Computed values

crystal; space group; case; method; remark; surface energy σ [J m-2]
Sc12Co6In; Im-3; (321) surface; r2SCAN meta-GGA; -; 1.5
cadmium metastannate; Pnma; (100) face; r2SCAN meta-GGA; -; 1.4
Zr6N; P-3m1; (10-16) surface; r2SCAN meta-GGA; -; 1.9
Bi8Al7Cr(BO3)16; P1; (10-1) face; r2SCAN meta-GGA; perhaps lowered by a distortion; 0.9